Formula  Symmetry  Method  Result
Ag2Cl6IrNa  R-3  DFT (r2SCAN)  volume 23.0 Å³/atom
B6Ba7O18Zr  R-3  DFT (r2SCAN)  electrons per atom (filled shells, Ba 5p) 5.9; band centre from the valence band top (filled shells, Ba 5p) -10.51 eV; electrons per atom (filled shells, Zr 4d) 1.8; band centre from the valence band top (filled shells, Zr 4d) -4.00 eV; electrons per atom (filled shells, B 2p) 1.1; band centre from the valence band top (filled shells, B 2p) -3.90 eV
AlRbS4U  P-1  r2SCAN+rVV10 shifted to the HSE06 gap  refractive index at 589 nm (nearly perpendicular to the ab plane) 2.17; refractive index at 589 nm (at 44° from a) 2.35; refractive index at 589 nm (at 36° from b) 2.38
vacancy-ordered double perovskite Cl6Cs2Tc  Fm-3m  r2SCAN+rVV10 shifted to the HSE06 gap  refractive index at long wavelengths 1.87; electronic permittivity 3.48; refractive index at 589 nm 1.92; Abbe number 19; onset of direct absorption at 1 per μm 3.50 eV; theoretical onset above band gap 0.24 eV